Computed values

Within rVV10, Ge1 Ir3 (space group Pm-3m) is found to have a C44 of 136.8 GPa, a ν (Hill average) of 0.317, a polycrystalline longitudinal elastic wave velocity v_l of 4.655 km s⁻¹, a transverse acoustic velocity v_T in polycrystalline form of 2.410 km s⁻¹ and a Debye characteristic temperature from elastic data of 325.1 K.

Mg1 Pt6 Ta1 (space group P4/mmm) was studied in HSE06 hybrid DFT, where its C33 equals 320.4 GPa, its C44 equals 138.7 GPa, its ν (Hill average) equals 0.313, its polycrystalline longitudinal elastic wave velocity v_l equals 4.472 km s⁻¹, its transverse acoustic velocity v_T in polycrystalline form equals 2.332 km s⁻¹ and its Debye characteristic temperature from elastic data equals 313.1 K.